bare wurtzite ZnO(10-10), ordered monolayer of the thiol C12H23F3S (R-SH → RS* + H*, R = 12,12,12-trifluorododecyl, H* on a surface anion), 2.98 molecules per nm², 1 per cell; rev-vdW-DF2; n(gauche) for the tail bonds 0 per cell; number of adsorbate–surface bonds averaged over the molecules 2 per molecule; mean bond length between adsorbate S and surface Zn 2.42 Å
bare tetragonal SrTiO3(001), TiO2-ended, ordered monolayer of the carboxylic acid C11H5F17O2 (R-COOH → RCOO* + H*, R = 1H,1H,2H,2H-perfluorodecyl, H* on a surface anion), Γ = 2.2 molecules nm⁻², 2/cell; rev-vdW-DF2; n(gauche) for the tail bonds 1 per cell; number of adsorbate–surface bonds averaged over the molecules 2.5 per molecule; mean bond length between adsorbate O and surface Ti 2.08 Å; distance from the adsorbed molecule's F to the surface Ti it is bonded to 2.39 Å